DFT results

[HSE] SiO₂ on strained Si₀.₇₅Ge₀.₂₅(001) lattice-matched in plane to Si, Si atom (bonded to 3 O at 1.62 to 1.65 Å and 1 Si at 2.59 Å; 1.3 Å from the defect's centre; 1.2 Å into the amorphous SiO2 from the interface) at an O vacancy (charge 0; 0.7 Å into the amorphous SiO2 from the interface) in a stack (remark: one small model of the interface; the alloy is an ordered stand-in): ground-state Si partial charge from intrinsic atomic orbitals = 1.40 e
[HSE] Si(001)–SiO₂ interface subjected to a biaxial compression of 1.5%, Si atom (bonded to 1 H at 1.58 Å and 3 Si at 2.30 to 2.33 Å; bonded to the added H; 7.5 Å into the Si from the interface) at interstitial H (charge +1; 8.1 Å into the Si from the interface) in a stack (remark: one small model of the interface): ground-state Si partial charge from intrinsic atomic orbitals = 0.22 e
[HSE] SiO2 on the polar faces of 4H-SiC, Si atom (bonded to 4 O at 1.60 to 1.65 Å; 1.6 Å from the defect's centre; 3.7 Å into the amorphous SiO2 from the interface at the Si face (0001) of 4H-SiC) at an O dangling bond (backed by one Si) (charge 0; spin moment 1 μB; 3.3 Å into the amorphous SiO2 from the interface at the Si face (0001) of 4H-SiC) in a stack (remark: one small model of the interface): ground-state Si partial charge from intrinsic atomic orbitals = 1.82 e
[HSE] Si3N4 on Si(001), Si atom (bonded to 4 Si at 2.34 to 2.36 Å; 2.6 Å from the defect's centre; 7.8 Å into the Si from the interface) at interstitial H (charge -1; 8.1 Å into the Si from the interface) in a stack (remark: one small model of the interface): ground-state Si partial charge from intrinsic atomic orbitals = -0.01 e
[HSE] HfO₂/nitrided-SiO₂ gate stack on Si(001), Si atom (bonded to 1 O at 1.61 Å and 2 Si at 2.30 to 2.31 Å; 0.0 Å from the defect's centre; 0.9 Å into the Si from the Si/SiO2 interface at the channel's lower face) at a Si dangling bond (backed by two Si and one O) (charge +1; 0.9 Å into the Si from the Si/SiO2 interface at the channel's lower face) in a stack (remark: one small model of the interface): ground-state Si partial charge from intrinsic atomic orbitals = 0.85 e
[HSE] SiO2 on Si3N4 (model 2), Si atom (bonded to 4 N at 1.69 to 1.78 Å; 6.4 Å into the amorphous Si3N4 from the interface) in a stack (remark: one small model of the interface): ground-state Si partial charge from intrinsic atomic orbitals = 1.49 e